Simulation summary

Within r2SCAN meta-GGA, YPd2Zn9 (I41/amd) (remark: metallic, and in good metals electrons carry most of the heat) is found to have a bulk over shear modulus of 3.76, a longitudinal sound speed of 4.32 km/s, a transverse sound speed of 1.91 km/s, a mean sound speed of 2.16 km/s, a Debye temperature of 258 K and a minimum lattice thermal conductivity of 0.73 W/(m K).